Computed values

MgSc2TiO in P4/mmm
functional: MACE-MPA-0 (machine-learned potential)
remark: without LO-TO splitting
highest phonon wavenumber at q = 0 (without LO–TO splitting): 383 cm⁻¹

UIrSb in F-43m
functional: BEEF-vdW
remark: without LO-TO splitting
highest phonon wavenumber at q = 0 (without LO–TO splitting): 144 cm⁻¹

ZrSiTe, nanosheet
functional: r²SCAN
remark: without LO-TO splitting
highest phonon wavenumber at q = 0 (without LO–TO splitting): 340 cm⁻¹

Ti6CuGa2 in P-62m
functional: MACE-MPA-0 (machine-learned potential)
remark: without LO-TO splitting
highest phonon wavenumber at q = 0 (without LO–TO splitting): 232 cm⁻¹